Compound  Space group  Case  Theory  Remark  Result
HI* → H* + I* on C2H5-precovered Ru(0001) (5.9 C2H5/nm²)  -  slab area 1.02 × 10⁻¹⁴ cm² per cell  harmonic transition-state theory on RPBE//rev-vdW-DF2  the barrier may be too low, as DFT didn't follow the whole path  log10 of the forward rate constant in s⁻¹ at 200 °C 6.5; log10 of the forward rate constant in s⁻¹ at 300 °C 7.4; log10 of the forward rate constant in s⁻¹ at 400 °C 8.0; log10(k_rev/s⁻¹) at 300 °C, per site at unit coverages -4.6; log10(reaction probability per collision from the gas) at 300 °C, site blocking by the layer ignored -8.4
gas-phase ligand-exchange reaction RuH2F3 + AlH3 → RuH3F2 + AlH2F  -  -  CCSD(T)//ωB97X-D3(BJ)  not checked against measurements; a species has a lower, rearranged form; a species is a high-lying doublet, not what would really form  ΔH_rxn at 298 K -328.0 kJ mol⁻¹
bare (0001)-oriented cobalt surface  -  C atom (in CH3N; bonded to 3 H and N) of the adsorbed product of the step NMe2* → NMe* + CH3* (earlier: NMe2 is adsorbed alone), θ = 1.19 nm⁻²  PBEsol ΔSCF on r2SCAN+rVV10 geometries  its lab check passed, but had no case like this; the product may have lower forms  C 1s core-level binding energy (CLBE, Fermi-level reference, aligned to one measured peak) 285.12 eV
amorphous multicomponent oxide with In, Ga and Zn cations in a mole ratio of 1:3:6  -  Zn atom (bonded to 4 O; 3.45 Å from the defect) at an O vacancy holding one H (charge -1; as H on metal; the missing O was bonded to 1 Ga and 3 Zn; nearest metals Ga at 1.8 Å, Zn at 2.0 Å, Zn at 2.0 Å, Zn at 2.6 Å and In at 3.3 Å)  r²SCAN  not checked against measurements; a learned potential made the glass; it may ionize in a larger cell; metals trap two of the electrons, and in HSE06 such forms are almost never as stable as charge +1; without the cell's charged background, about 0.2 eV higher per unit of positive charge; with the core hole its sign may differ  initial-state Zn 1s binding energy relative to the average for zinc in the defect-free film -0.18 eV; defect-induced initial-state shift in the Zn 1s binding energy of the same atom 0.05 eV
amorphous gallium-zinc oxide (1:1 Ga:Zn)  -  O atom (bonded to 1 Ga and 3 Zn at 1.90 to 2.22 Å), no defects, quench #6  LAK on r2SCAN geometries  such values missed their lab check; a learned potential made the glass  C_Q (e²qQ/h) of ¹⁷O -2.10 MHz
CHCHCH adsorbed on the (10-11) facet of Ni2Al3 with Al as the terminating layer  -  -  RPBE//rev-vdW-DF2  the same calculation in rev-vdW-DF2 missed its lab check  energy of formation from CH4(g) and H2(g) 3.26 eV
HZO  Pc  chromium on the hafnium site (Cr_Hf), polar orthorhombic phase, Hf and Zr in alternate (001) planes, charge -1, spin 3/2, about C1 symmetry, nucleus: O with 2 Zr at 2.08 to 2.21 Å, 1 Cr at 2.21 Å and 1 Hf at 2.24 Å, 2.21 Å from the atom with the most spin  PBEsol on HSE06 geometries  -  isotropic ¹⁷O hyperfine constant A_iso -2.53 MHz; anisotropic ¹⁷O hyperfine coupling constant b (A∥ = a + 2b) -0.77 MHz; electric quadrupole interaction constant eQV_zz/h of O-17 -1.74 MHz; ∫(ρ↑ − ρ↓) dV over the atom's Voronoi cell 0.019 electrons
alpha-quartz germanium dioxide  P3121  phosphorus-vacancy pair (P_Ge–Va_Ge), charge -1, C1 symmetry, local vibrational mode: the 4th highest of 6 found about its light atoms, in a phonon gap  r²SCAN  its lab check passed, but had no case like this; further local modes may be missing; may lie within the host's longitudinal optical band  ω_harm 646 1/cm